PaCuSe$_3$ (space group Cmcm) by r2SCAN -> NN Cu–Se separation 2.38 Å, NN Pa–Se separation 2.82 Å
Ca$_3$Cs$_2$F$_8$ (space group C2/m) by r2SCAN -> NN Ca–F separation 2.23 Å, NN Cs–F separation 2.89 Å
C$_{16}$H$_{16}$N$_2$O$_3$ (space group P-1) by r2SCAN+rVV10 -> NN H–N separation 1.02 Å, NN C–H separation 1.08 Å, NN C–O separation 1.24 Å, NN C–N separation 1.33 Å, first-neighbor distance r(C–C) 1.36 Å
Fe$_2$Cu$_2$Br$_7$ (space group C2/c) by r2SCAN+U+rVV10 -> NN Cu–Br separation 2.39 Å, NN Fe–Br separation 2.41 Å
Pd2Au3In2 (space group C2/m) by r2SCAN -> first-neighbor distance r(Au–Au) 2.75 Å, NN Pd–In separation 2.79 Å, NN Au–In separation 2.80 Å
pentaborane(11) (space group P2$_1$/c) by r2SCAN+rVV10 -> NN B–H separation 1.18 Å
C$_7$H$_6$ClNO$_4$S (space group P-1) by r2SCAN+rVV10 -> NN C–H separation 1.08 Å, NN O–N separation 1.23 Å, first-neighbor distance r(C–C) 1.38 Å, NN O–S separation 1.45 Å, NN C–Cl separation 1.71 Å
CrFeRh2 (space group I-4m2) by r2SCAN -> NN Cr–Rh separation 2.65 Å, NN Fe–Rh separation 2.65 Å